{"compound": "uncovered (110) face of tantalum", "system": "surface Ta atom (bonded to 10 Ta, and to O of the adsorbate; 0.1 Å above the adsorbate-free surface's top heavy atom; one of 2 alike) beside the adsorbed product of the step OMe* → H2C=O* + H* (earlier: OMe is adsorbed alone), adsorbed at a surface density of 0.81 × 10¹⁴ per cm²", "method": "RPBE ΔSCF on r²SCAN+rVV10 geometries", "remark": "the product may have lower forms", "BE(Ta 4f7/2) relative to the Fermi edge with single-line experimental calibration [eV]": 22.25, "Ta 4f7/2 core-level shift with respect to the substrate line [eV]": 0.68}